Compound	System	Method	Distance from the Cl atom to its nearest neighbour, As (charge +1) [Å]	Distance from the Cl atom to its nearest neighbour, As (charge -1) [Å]
alpha-As2Se3	Cl interstitial defect	HSE06	2.15	2.47